Simulation summary

| Crystal | System | Theory | Remark | Shortest bond length Mo-Mo [Å] | Longest bond length Mo-Mo [Å] | Bond length Mo-B (to the adsorbate) [Å] | Bond length Mo-Cl (to the adsorbate) [Å] |
|---|---|---|---|---|---|---|---|
| bare Mo(110) | surface Mo atom (bonded to 10 Mo, and to B and Cl of the adsorbate; 0.1 Å above the adsorbate-free surface's top heavy atom; one of 2 alike) beside reacted BCl3 (split into BCl (on Mo) and 2 × Cl (on Mo)), coverage 0.89 per nm² | r2SCAN+rVV10 | other products may be lower | 2.67 | 3.24 | 2.19 | 2.56 |